DFT results

A (001)-oriented surface of rock salt SrPo (slab thickness = 10.1 Å) was studied in HSEsol, where its computed direct gap Eg,dir equals 2.427 eV.

A (11-20)-oriented surface of HfPt2O6 (P-31m, no. 162) (slab thickness = 10.4 Å) was studied in vdW-DF3-opt2, where its computed direct gap Eg,dir equals 0.165 eV.